Computed values

a single Ru adatom on the Cu(111) surface alloy with 25 at.% Al in the outermost layer was studied in r2SCAN+rVV10 (remark: functionals disagree on its spin; the added element's arrangement is assumed), where its distance to the nearest Al atom (at the easiest hop's saddle) equals 2.36 Å, its height above the clean surface's outermost atom (at the easiest hop's saddle) equals 1.72 Å, its Bader charge (at the easiest hop's saddle) equals -0.50 e and its magnitude of its Hirshfeld spin moment (at the easiest hop's saddle) equals 2.02 μB.

monoclinic HfO2 (P21/c) alloyed with Ti at 6.25% of the metal sites (-2% biaxial strain relative to the polar phase's (111) plane, lowest-energy orientation for this phase, one Hf30Ti2O64 SQS cell) was studied in r2SCAN+rVV10 (remark: not checked against measurements; the monoclinic phase is strongly distorted), where its mean static permittivity (at fixed strain) equals 21.3, its static permittivity normal to the film (at fixed strain, with its long axis at about 55° to the film's normal, its twofold axis at about 55° to the film's normal and the normal within its acute angle) equals 19.9, its mean optical permittivity equals 4.67, its lowest principal static permittivity (at fixed strain) equals 15.1, its middle principal static permittivity (at fixed strain) equals 20.8 and its highest principal static permittivity (at fixed strain) equals 28.0.

Within transition-state theory on CCSD(T)//PBE0-D3(BJ) with Lindemann falloff, the gas-phase reaction cyclo[CHCHCHCHCHCHCHCH] → cyclo[CCHCHCCHCHCHCH] + H2 (remark: the same calculation in ωB97M-V missed its lab check on main-group rates) is found to have a log10 of the rate constant in s⁻¹ (300 °C, in 100 Pa of N2) of -28.5.

CO2 adsorbed on amorphous SiO2 with 4.1 OH per nm² (coverage 0.69 per nm², intact) was studied in r2SCAN+rVV10 (remark: one small patch, and a learned potential made the glass; the surface is metastable, as it has a lower form; at best metastable, as a reacted form is lower in r2SCAN+rVV10), where its shortest hydrogen bond (O-H···O, from the surface's H to the acceptor) equals 1.94 Å and its largest change in C-O bond length on adsorption equals 0.004 Å.

the gas-phase dissociative ionization e⁻ + Ru(CO)3(NCMe) → Ru(CO)2(NCMe) + CO⁺ + 2 e⁻ (NCMe: acetonitrile) was studied in ωB97M-V//ωB97X-D3(BJ) (remark: not checked against measurements), where its thermochemical threshold energy at 0 K equals 15.75 eV.

A C atom (in C4F3; bonded to F and 2 C, and to Ru of the surface) of reacted hexafluorobutadiene (split into 3 × F (on Al and Ru) and C4F3 (on Al and Ru)) on clean RuAl(110) surface (θ = 1.00 nm⁻²) was studied in RPBE ΔSCF on r2SCAN+rVV10 geometries (remark: not checked against measurements; other products may be lower), where its core-level C 1s binding-energy shift (relative to C bonded to 2 C and F in gaseous C4F6, after adding the adsorbate-free surface's work function) equals -2.99 eV.

The F–vacancy complex in tungsten (W) (#229) (F coordination: 5 W, incl. E_f(vacancy), F source: F2 gas) was studied in r2SCAN+rVV10 on rescaled r2SCAN geometries (remark: not checked against measurements), where its solution energy (without zero-point energy) equals 2.25 eV and its solution energy (with zero-point energy from r2SCAN) equals 2.25 eV.

Within r2SCAN+rVV10, the reaction Zn(C2H5)2(g) → ZnC2H5* + C2H5* (dissociative adsorption) at the two atoms of one dimer (bare As and bare As) on clean GaAs(001) with the c(4×4)β reconstruction (dimer located midway along its block, lateral cell area 1.28 nm²) (remark: not checked against measurements) is found to have an adsorption energy before reaction (negative if bound) of -0.62 eV.